- CO2* on Ru(10-15): optB88-vdW//rev-vdW-DF2 (remark: the same calculation in rev-vdW-DF2 missed its lab check on binding energies) harmonic Gibbs free energy of adsorption at 10 Pa and 200 °C 0.03 eV, harmonic Gibbs free energy of adsorption at 10 Pa and 300 °C 0.28 eV, harmonic Gibbs free energy of adsorption at 10 Pa and 400 °C 0.52 eV
- N(CH3)3 adsorbed on Al/Co-terminated CoAl(110): r²SCAN+rVV10//rev-vdW-DF2 (remark: the same calculation in rev-vdW-DF2 missed its lab check; the slab's lower magnetic state isn't used) adsorption energy E_ads (negative = bound) -0.97 eV, formation energy taking CH4(g), NH3(g) and H2(g) as reference states 1.99 eV
- isolated neutral Sb–Ir diatomic system, lowest electronic state found, head-on collision, by centre-of-mass energy: scalar-relativistic LDA (remark: not checked against measurements) closest-approach distance at 1000 eV 0.755 Å, closest-approach distance at 3000 eV 0.557 Å
- the Σ51 (551)[1-10] symmetric tilt grain boundary in diamond-cubic Si: DFT-PBEsol (remark: from thin grains and few k-points, so it can be tenths of an eV off) highest occupied level relative to the bulk valence band maximum -0.03 eV, lowest unoccupied state energy referenced to the bulk conduction-band minimum -0.11 eV
- Si vacancy near the heterointerface of Si0.5Ge0.5 coherently grown on Si(001), 2.0 Å into the Si from interface 1, at a site bonded to 4 Si: DFT-HSE06 (remark: one site in one model; a metastable level; a nearby site is lower; a lower state of another sort isn't counted; this method missed its lab check; includes rebonding) vertical transition level relative to the valence band maximum of Si0.5Ge0.5, q = -1 → -2 0.73 eV, structural relaxation energy after vertical charging, q = -1 to q = -2 0.54 eV, vertical transition level relative to the valence band maximum of Si0.5Ge0.5, q = -2 → -1 0.20 eV, structural relaxation energy after vertical charging, q = -2 to q = -1 -0.01 eV, ΔQ = (Σ mi ΔR_i²)^½ between charge states -1 and -2 9.7 amu^½ Å
- gaseous Se(OMe)2⁻, doublet, anion of: dimethoxoselenium: ωB97X-D3(BJ) ZPE correction 2.197 eV
- W(CH3)_ads → W_ads + CH3_ads step on Si-terminated WSi2(112) with the tetragonal structure: rev-vdW-DF2 (remark: this method puts whole depositions too far uphill) ΔEr (each adsorbed species calculated separately) 0.03 eV
- CaSi in the amorphous state, melt-quenched: DFT-PBEsol (remark: a learned potential made the glass) typical distance from each Ca atom to its closest Ca neighbor 3.46 Å, typical Ca–Si distance (closest Si to each Ca) 2.93 Å, typical distance from each Si atom to its closest Si neighbor 2.38 Å
- 4-atom Sn nucleus on a Cu(111) substrate, lowest form found, unreacted with the surface: RPBE (remark: the same calculation in r2SCAN+rVV10 missed its lab check; a larger cell may hold a lower, longer shape) −E_form per atom of the adsorbed cluster, relative to isolated adatoms (positive = stable) 0.32 eV, energy cost of splitting off one atom as an isolated adatom 0.51 eV, mean adsorption energy per atom relative to free atoms (positive = exothermic) 3.15 eV, energy cost of dividing into two surface-bound clusters with 2 and 2 atoms 0.61 eV
- transition state for the gas-phase ligand-exchange reaction Ga(CH3)3 + TiCl4 → Ga(CH3)2Cl + Ti(CH3)Cl3, singlet path, step 1 of 2: ωB97X-D3(BJ) d(Ga–C) for the bond broken by the reaction 2.02 Å, bond order (Mayer) of the Ga–C bond broken on going from reactants to products 0.76, d(Ti–Cl) for the bond broken by the reaction 2.40 Å, bond order (Mayer) of the Ti–Cl bond broken on going from reactants to products 0.72, Ga–Cl distance (bond formed in the reaction) 2.38 Å, MBO(Ga–Cl) for the bond formed during the reaction 0.45
- elementary step RhCl(CO)2* + * → RhCl(CO)* + CO* on Rh(111): rev-vdW-DF2 (remark: this method puts whole depositions too far uphill) ΔEr (each adsorbed species calculated separately) -0.39 eV
- amorphous Si3N4 with 4.3 NH2 and 4.3 NH per nm², reaction [C2H4S2]H* + MoO2Cl2 → [C2H4S2]MoO2Cl* + HCl at a full inhibitor layer of 1,2-ethanedithiol (bound by ethanedithiol + NH2* → C2H5S2* + NH3; 3.4 per nm²), less one molecule per cell,, 1.16 nm² cell: r²SCAN+rVV10 (remark: one patch of a glass that a learned potential made; the reference layer relaxed to a lower form; the slab has a lower form) TS bond length of the reacting H–Cl pair 1.46 Å, TS bond length of the reacting Mo–S pair 2.43 Å, TS bond length of the reacting S–H pair 1.75 Å, TS bond length of the reacting Mo–Cl pair 2.93 Å